Simulation summary

[r2SCAN] paolovite (Pd2Sn), substitutional Ga on the Sn site (Ga(Sn)), 1 out of 8: lattice parameter a = 5.715 Å, lattice parameter b = 4.277 Å, length of lattice vector c = 8.123 Å, mean dopant-site bond length (CN = 10) = 2.727 Å, per-atom volume change ΔV/V0 = -1.537 %